Simulation summary

anorpiment (arsenic trisulfide), antimony on the sulfur site (Sb_S) (site 5 of 6), 1 of 24 replaced
functional: SevenNet-0+D3(BJ) (machine-learned potential)
energy of substitution: 0.8 eV